{"compound": "bare wurtzite ZnO(101̄0) surface", "system": "surface Zn atom (bonded to 2 O, and to 2 F of the adsorbate; 0.2 Å above the adsorbate-free surface's top heavy atom) beside intact adsorbed MoF6, θ = 0.75 nm⁻²", "method": "HSE06 ΔSCF on r2SCAN+rVV10 geometries", "remark": "its lab check passed, but had no case like this; its calibration, in a metal, may not carry over; at best metastable, as a reacted form is lower; a bond of the surface opens", "core-level Zn 2p3/2 binding energy (from the vacuum level of the adsorbate-free surface, calibrated to one measured line) [eV]": 1027.27}
{"compound": "bare GaN(10-10)", "system": "ordered monolayer of C6H6O (R-OH → RO* + H*, R = phenyl, H* on a surface anion), 2.43 molecules per nm², 2 per cell", "method": "rev-vdW-DF2", "mean number of bonds to the surface [per molecule]": 1.5, "mean bond length from the molecule's O to the surface's Ga [Å]": 1.93, "bond length from the molecule's C to the surface's Ga [Å]": 2.28}
{"compound": "bare monoclinic HfO2(-111)", "system": "band of the symmetric N-C stretch of CH3 bonded to N (one mode per cell) at the reacting site after the step SiMe3(NMe2) → SiMe3* + NMe2*, 1.3 nm² cell", "method": "DFT (PBEsol)", "remark": "such values missed their lab check in r2SCAN+rVV10; the product may have lower forms", "harmonic wavenumber [cm-1]": 890}
{"compound": "ordered Hf₀.₅Zr₀.₅O₂", "space_group": "Pc", "system": "Y_{Hf}–Y_{Zr} complex, polar orthorhombic phase, Hf and Zr in alternate (001) planes, charge -1, spin 1/2, about C1 symmetry, nucleus: O with 2 Hf at 2.12 to 2.16 Å, 1 O at 2.36 Å and 1 Y at 2.38 Å, with the most spin", "method": "PBEsol on HSE06 geometries", "remark": "this charge is never the stable one", "isotropic ¹⁷O hyperfine coupling a [MHz]": -25.9, "axial ¹⁷O hyperfine coupling b (A∥ = a + 2b) [MHz]": -72.1, "quadrupole coupling eQVzz/h of ¹⁷O [MHz]": -7.23, "net spin on the atom (in its Voronoi cell) [electrons]": 0.474}
{"compound": "amorphous InGaZn₄O₇ with an amorphous HfO₂ overlayer", "system": "O atom (bonded to 1 In at 2.08 Å and 2 Hf at 2.08 to 2.21 Å; 1.0 Å into the amorphous HfO2 from the interface) in a stack", "method": "r2SCAN ΔSCF on HSE06 geometries", "remark": "atoms' shifts narrowly missed their lab check; one small model of the interface", "core-level O 1s binding-energy shift (relative to the mean line inside the amorphous HfO2) [eV]": -0.27}
{"compound": "4H-SiC", "space_group": "P63mc", "system": "B on Si's site next to Be on Si's site, 4H polytype, charge -1, C1 symmetry, local vibrational mode: the 2nd highest of 3, mostly of atoms other than the defect's B and Be, in a phonon gap", "method": "r2SCAN meta-GGA", "remark": "its lab check passed, but had no case like this", "harmonic wavenumber [cm-1]": 713, "harmonic wavenumber (¹⁰B in place of ¹¹B at the defect's B) [cm-1]": 714}
{"compound": "C(100)-(2×1):H diamond with one H per dimer C", "system": "etch step (*C)2(*CH)CH + HF(g) + HF(g) → (*C)2(*CH)CF + HF(g) + H2(g) (HF replacing H, with a second HF as the proton's relay), supercell cross-section 1.01 nm²", "method": "r2SCAN+rVV10", "remark": "this method missed its lab check on barriers; the saddle may be that of another motion", "activation barrier (from the adsorbed state) [eV]": 3.19, "transition-state energy (relative to the separated reactants) [eV]": 2.63, "reverse barrier (from the adsorbed products) [eV]": 2.43}
{"compound": "gaseous tert-butanethiol (tBuSH)", "system": "C atom (bonded to 3 H and C; one of 3 alike), isolated-molecule calculation", "method": "CCSD(T) with a fixed core hole on r2SCAN+rVV10 geometries", "core-level C 1s binding-energy shift (relative to C bonded to 4 H in gaseous CH4) [eV]": -0.22}
{"compound": "clean (110)-oriented In₀.₅Ga₀.₅As surface", "system": "Si atom (bonded to N and 3 C) of intact adsorbed SiMe3(NMe2), θ = 0.69 nm⁻²", "method": "HSE06 ΔSCF on r2SCAN+rVV10 geometries", "remark": "its lab check passed, but had no case like this; the alloy is an ordered stand-in", "core-level Si 2p3/2 binding energy (from the vacuum level of the adsorbate-free surface, calibrated to one measured line) [eV]": 106.08}
{"compound": "bare (111)-oriented aluminum surface", "system": "surface Al atom (bonded to 9 Al, and to B of the adsorbate; 0.1 Å above the adsorbate-free surface's top heavy atom) beside the adsorbed product of the step BH3 → BH2* + H*, θ = 0.91 nm⁻²", "method": "r2SCAN on r2SCAN+rVV10 geometries", "remark": "the product may have lower forms", "Bader charge of Al (ground state) [e]": 0.73, "Bader charge of Al (with the core hole, counting its charge) [e]": -0.90}
{"compound": "amorphous In-Ga-Zn-O (In:Ga:Zn = 1:2:1)", "system": "O atom (bonded to 2 In and 2 Ga; 2.82 Å from the defect) at an O vacancy (charge 0; the missing O was bonded to 1 In and 3 Ga; nearest metals Ga at 1.4 Å, In at 2.0 Å, Ga at 2.3 Å, Ga at 2.6 Å and Ga at 3.5 Å)", "method": "HSE06 on r2SCAN geometries", "remark": "such values missed their lab check; a learned potential made the glass", "quadrupole coupling C_Q of ¹⁷O [MHz]": -3.45}
{"compound": "gas-phase silylation reaction SnCl₂ + SiHCl₃ → Sn(SiCl₃)Cl + HCl", "method": "ωB97X-D3(BJ)", "Sn-Si distance (new bond in the first product) [Å]": 2.61, "Sn-Si Mayer bond order (new bond in the first product)": 0.89, "Hirshfeld charge on the Sn in the first product [e]": 0.38, "H-Cl distance (new bond in the second product) [Å]": 1.28, "H-Cl Mayer bond order (new bond in the second product)": 0.99}
{"compound": "intermediate in the aqueous cleavage of the Si-C bond of SiF3-C2H5 (a cluster model of a low-k film, as made or after a plasma) by acid hydrolysis with H3O⁺", "system": "3 further explicit waters, etchant at 1 mol/L, associative path; at this point: adduct", "method": "ωB97M-V/SMD//B3LYP-D4", "Si-C Wiberg bond order (bond to the leaving group)": 0.79, "intrinsic atomic orbital charge on the central Si [e]": 1.94, "intrinsic atomic orbital charge on the leaving C [e]": -0.74, "Si-O Wiberg bond order (new bond)": 0.33}
{"compound": "P63mc ZnO containing 1.2×10²¹ cm⁻³ of Re_Zn substitutional defects (2.78% of Zn sites)", "system": "q = 0 dopants in a periodic supercell, undoped-host r2SCAN lattice parameters, 1 site symmetry, scalar-relativistic", "method": "r2SCAN meta-GGA", "remark": "not checked against measurements; another form is close in energy, and other methods may prefer it; the conduction band edge is ill-defined", "shift on doping of the lowest level into which the conduction band edge splits (majority spin) [eV]": -0.683, "spectral weight of the lowest level into which the conduction band edge splits (majority spin) [%]": 43, "shift on doping of the second-lowest level into which the conduction band edge splits (majority spin) [eV]": 0.632, "spectral weight of the second-lowest level into which the conduction band edge splits (majority spin) [%]": 45}
{"compound": "fluorinated silica glass (SiOF) at 7 at.% F (simulated as Si₃₆F₈O₆₈)", "system": "reaction Si-O + HBr → Si-Br + H-O of one molecule with one Si-O bond, one Si–O–Si linkage of 133° picked for low TS energy, reacting bond 1.62 Å, with 1 F and 3 O on the attacked Si and 2 Si on the leaving O", "method": "PBE0-D3(BJ) on r2SCAN+rVV10 geometries", "remark": "the same calculation in r2SCAN+rVV10 missed its lab check on reaction energies; the glass is a bond-switching model", "reaction energy (from the free gas and the empty glass, negative if favourable) [eV]": 0.14}
{"compound": "unfunctionalized RuO₂(110)", "system": "ordered monolayer of the thiol C6H6S (R-SH → RS* + H*, R = phenyl, H* on a surface anion), molecular coverage 5.1 nm⁻², 2 per periodic cell", "method": "BEEF-vdW on rev-vdW-DF2 geometries", "remark": "not checked against measurements; r2SCAN+rVV10's magnetism here may be an artefact", "work function of the uncoated surface [eV]": 5.78}
{"compound": "XeF2 adsorbed on a free monolayer of WS2", "system": "coverage 0.72 per nm², intact", "method": "RPBE-D3//r2SCAN+rVV10", "remark": "not checked against measurements", "adsorption energy (negative if bound) [eV]": -0.26}
{"compound": "H₂O adsorbed on Ru(0001) precovered with 1.3 cod per nm²", "system": "1.59 nm² cell, cod: 1,5-cyclooctadiene", "method": "r2SCAN+rVV10//rev-vdW-DF2", "remark": "the same calculation in rev-vdW-DF2 missed its lab check on clean surfaces; the clean surface's cell may differ in width", "change in adsorption energy from the clean surface (positive if weaker) [eV]": 0.12}
{"compound": "amorphous In-Zn mixed oxide with a molar In-to-Zn ratio of 1:2", "system": "O atom (bonded to 1 In and 3 Zn at 1.95 to 2.27 Å), undefected host, quenched structure no. 3", "method": "HSE06 on r2SCAN geometries", "remark": "such values missed their lab check; a learned potential made the glass", "quadrupole coupling C_Q of ¹⁷O [MHz]": -2.47}
{"compound": "SrF₂(111) surface", "system": "reaction Sr(OiPr)* + F* → Sr vacancy + SrF(OiPr)(g) at a top Sr atom (originally bonded to 7 F), 1.29 nm^2 surface supercell", "method": "RPBE//r2SCAN+rVV10", "remark": "not checked against measurements", "desorption energy of the etch product [eV]": 4.67}
{"compound": "TaC", "space_group": "Fm3̄m", "system": "freestanding 0.76-nm-diameter nanowire oriented along the [100] direction, 18 atoms per unit cell, composition Ta₉C₉", "method": "PBEsol on rescaled r2SCAN geometries", "density of states at the Fermi level [states/(eV atom)]": 0.254}
{"compound": "diamond-cubic Ge", "system": "Ga_{Ge}–In_{Ge} complex, total magnetization (μB): 1 for q = -1, 0 for q = -2", "method": "DD-r2SCAN + one-dimensional multiphonon theory with HSE06 coupling", "remark": "the pair isn't bound at some charges; from an extrapolated curve; other routes probably dominate; such values missed their lab check badly, and real capture can be far faster", "direct multiphonon capture cross-section at 300 K (hole capture at charge -2) [cm²]": 4.3e-15}
{"compound": "ordered ZnSe₀.₂₅S₀.₇₅", "space_group": "P4̄3m", "system": "Pd_{Zn}, atomically ordered alloy", "method": "HSE06 hybrid DFT", "zero phonon line (electron capture at charge 0) [eV]": 1.58, "relaxation energy (electron capture at charge 0) [eV]": 0.29, "mean phonon energy (electron capture at charge 0) [meV]": 33, "lower bound on the Huang Rhys factor (electron capture at charge 0)": 8.9, "classical barrier to nonradiative capture (electron capture at charge 0) [eV]": 1.41, "emission peak if radiative (electron capture at charge 0) [eV]": 1.28}
{"compound": "bare C-type (bixbyite) In₂O₃(111)", "system": "etch step *In + *OH + HF(g) → *In-F + H2O(g) (HF turning OH into H2O; once the site has reacted with 1 HF), supercell cross-section 1.78 nm²", "method": "RPBE//r2SCAN+rVV10", "remark": "not checked against measurements", "adsorption energy before reaction (negative if bound) [eV]": -0.61, "reaction energy (from the separated reactants to the separated products) [eV]": -0.25, "reaction energy (from the separated reactants to the adsorbed products, before desorption) [eV]": -0.04, "desorption energy of the gaseous product [eV]": -0.21}
{"compound": "the reaction CFO* → CO* + F* on Ir(100)", "method": "harmonic transition-state theory on r2SCAN+rVV10//rev-vdW-DF2", "remark": "the same calculation in rev-vdW-DF2 missed its lab check on barriers", "log10 of the forward rate constant in s⁻¹ (200 °C)": 8.2, "log10 of the forward rate constant in s⁻¹ (300 °C)": 9.1, "log10 of the forward rate constant in s⁻¹ (400 °C)": 9.7, "log10 of the backward rate constant in s⁻¹ (300 °C, per site at unit coverages)": 0.4}
{"compound": "PtO(CH2CHCH2) adsorbed on Pt(111)", "method": "RPBE//rev-vdW-DF2", "remark": "the same calculation in rev-vdW-DF2 missed its lab check", "formation energy (against Pt(s), CH4(g), H2O(g) and H2(g)) [eV]": 5.41}
{"compound": "β-Ga2O3", "space_group": "C2/m", "system": "Ca on Ga's site next to interstitial Li, charge +1, spin 1/2, on the Ga site with 6 O at a mean 2.00 Å, about C1 symmetry, nucleus: Ga with 6 O at 1.94 to 2.07 Å, 4.39 Å from the atom with the most spin", "method": "r2SCAN on HSE06 geometries", "quadrupole coupling eQVzz/h of ⁶⁹Ga [MHz]": 10.9, "net spin on the atom (in its Voronoi cell) [electrons]": 0.000}
{"compound": "a single W adatom on Cu(111) with Bi in a quarter of its top layer", "method": "r2SCAN+rVV10", "remark": "not checked against measurements; the adatom is metastable, as it's lower once it enters or rearranges the surface; functionals disagree on its spin; the added element's arrangement is assumed", "hopping diffusion barrier in the easiest direction [eV]": 0.634, "barrier for exchange with a surface atom [eV]": 0.726}
{"compound": "rutile-based superlattice of TiO₂ and HfO₂ layered parallel to the (101) plane", "system": "repeated bilayer of 1 and 3 cation planes, free of stress, Pc, expressed in the ideal rutile basis", "method": "r2SCAN+rVV10", "remark": "not checked against measurements", "lattice constant a [Å]": 4.766, "lattice constant b [Å]": 4.775, "lattice constant c [Å]": 3.154, "volume per formula unit [Å³]": 35.90, "largest deviation of a cell angle from 90° [degrees]": 0.3}
{"compound": "2H-MoSe2 (P63/mmc) with Sb on 6.25% of the Se sites (2.0×10²¹ cm⁻³)", "system": "bulk layered crystal, periodic array of neutral dopants, at the undoped r2SCAN+rVV10 lattice, no spin-orbit coupling", "method": "HSE06 on r2SCAN+rVV10 geometries", "remark": "not checked against measurements", "shift of the valence band edge on doping (aligned at the host's cores) [eV]": 0.181, "spectral weight kept by the valence band edge [%]": 94, "share of the valence band edge on Sb [%]": 7.1, "shift of the conduction band edge on doping (aligned at the host's cores) [eV]": 0.029, "spectral weight kept by the conduction band edge [%]": 96, "share of the conduction band edge on Sb [%]": 2.8}
{"compound": "Co(acac)2 adsorbed on Co/Si-terminated CoSi(100) precovered with 1.9 acac per nm²", "system": "1.56 nm² cell, acac: acetylacetonate", "method": "optB88-vdW//rev-vdW-DF2", "remark": "the same calculation in rev-vdW-DF2 missed its lab check on clean surfaces; it binds differently on the clean surface", "change in adsorption energy from the clean surface (positive if weaker) [eV]": 1.72}
{"compound": "isolated Zn adatom on Cl-passivated Si(111) with one Cl per top-layer Si atom", "method": "HSE06//r2SCAN+rVV10", "remark": "the same calculation in r2SCAN+rVV10 missed its lab check on barriers; a barrier under about 0.01 eV isn't resolved", "hopping diffusion barrier in the easiest direction [eV]": 0.008}